Computed values

Crystal; Functional; D_calc [g/cc]; ΔE vs. competing phases [meV/atom]; Cohesive energy [eV/atom]; Density of states at the Fermi level [per eV per atom]
β-pyrochlore CsOs2O6; r2SCAN+rVV10; 7.81; -44; 5.29; 0.25